First-principles data

rubidium rhodium telluride (RbRhTe$_2$) in No. 160
functional: PBEsol
direction-averaged hole mass m$_h$ (harmonic mean): 0.680 mₑ
G$_{VRH}$: 23.30 GPa
Hill-averaged Young's modulus: 59.60 GPa
single-crystal elastic constant C11: 91.82 GPa
single-crystal elastic constant C12: 35.91 GPa

Hf2CN4 in P-3m1
functional: vdW-DF
direction-averaged hole mass m$_h$ (harmonic mean): 1.326 mₑ

beryllium palladium oxide (Be$_2$PdO$_4$) in No. 65
functional: PBEsol
direction-averaged hole mass m$_h$ (harmonic mean): 1.968 mₑ

lead cadmium selenide (PbCdSe$_2$) in No. 156
functional: rVV10
direction-averaged hole mass m$_h$ (harmonic mean): 0.937 mₑ
G$_{VRH}$: 8.11 GPa
Hill-averaged Young's modulus: 22.58 GPa
single-crystal elastic constant C11: 49.25 GPa
single-crystal elastic constant C12: 32.19 GPa

gadolinium rubidium sodium sulfide (Gd$_3$RbNa$_2$S$_6$) in No. 12
functional: HSE06
direction-averaged hole mass m$_h$ (harmonic mean): 0.517 mₑ
G$_{VRH}$: 26.64 GPa
Hill-averaged Young's modulus: 66.56 GPa
maximum site-projected spin moment: 7.014 Bohr magnetons
isotropic Poisson ratio (VRH): 0.249
v$_L$ (polycrystal): 4.289 km/s

scandium aluminum nitride (ScAl$_2$N$_3$) in No. 119
functional: mTASK
direction-averaged hole mass m$_h$ (harmonic mean): 1.721 mₑ

As$_2$OS$_2$ in No. 1
functional: rMGGAC
direction-averaged hole mass m$_h$ (harmonic mean): 0.579 mₑ

barium magnesium oxide (BaMgO$_2$) in No. 129
functional: r²SCAN+rVV10
remark: doubtful
direction-averaged hole mass m$_h$ (harmonic mean): 1.445 mₑ